{"formula": "ZrO2(-111) (monoclinic, hydroxylated, bridging OH at 4.5 nm⁻²)", "case": "surface Zr atom (bonded to 7 O, and to F of the adsorbate; 0.9 Å below the adsorbate-free surface's top heavy atom) beside reacted XeF2 (split into Xe (with no bond to the surface) and 2 × F (on Zr)), coverage 0.75 per nm²", "xc": "r2SCAN on r2SCAN+rVV10 geometries", "remark": "other products may be lower", "ground-state Bader charge of Zr [e]": 2.71, "Bader charge on Zr in the core-hole state, including the charge of the hole [e]": 2.77}
{"formula": "amorphous HfO2 with 6.7 OH/nm²", "case": "reaction O-H* + HfCl4 → O-HfCl3* + HCl, 1.19 nm² cell, gas at 10 Pa", "xc": "transition-state theory on rev-vdW-DF2//r2SCAN+rVV10", "remark": "this method missed its lab check on sticking probabilities; one patch of a glass that a learned potential made", "log10 of the site-normalized net reaction rate in s⁻¹ at 150 °C, with competing channels neglected": 1.3, "log10 of the site-normalized net reaction rate in s⁻¹ at 250 °C, with competing channels neglected": 3.3, "log10 of the site-normalized net reaction rate in s⁻¹ at 350 °C, with competing channels neglected": 4.0, "log10 of the site-normalized net reaction rate in s⁻¹ at 450 °C, with competing channels neglected": 4.0}
{"formula": "amorphous Si3N4 with 4.3 NH2 and 4.3 NH per nm²", "case": "reaction Mo(MeCp)(CO)2(NO) → Mo(MeCp)(CO)(NO)* + CO (Mo(MeCp)(CO)2(NO) = dicarbonyl(methylcyclopentadienyl)(nitrosyl)molybdenum) at a full inhibitor layer of acetic acid (bound by AcOH + NH2* → C2H3O2* + NH3; 4.3 per nm²), less one molecule per cell,, 1.16 nm² cell, gas at 10 Pa", "xc": "transition-state theory on r2SCAN+rVV10", "remark": "not checked against measurements; its edge-sharing tetrahedra may be unusually reactive; one patch of a glass that a learned potential made; the slab has a lower form; with estimated vibrations", "log10 of the site-normalized net reaction rate in s⁻¹ at 150 °C, with competing channels neglected": -14.3, "log10 of the site-normalized net reaction rate in s⁻¹ at 250 °C, with competing channels neglected": -11.9, "log10 of the site-normalized net reaction rate in s⁻¹ at 350 °C, with competing channels neglected": -10.3}
{"formula": "Cr3Si", "sg": "Pm-3n", "case": "randomly placed Si vacancies, 6.2 per 100 lattice sites, or 25% of the Si sites", "xc": "r2SCAN on PBEsol geometries", "N(EF) [states/(eV atom)]": 0.61}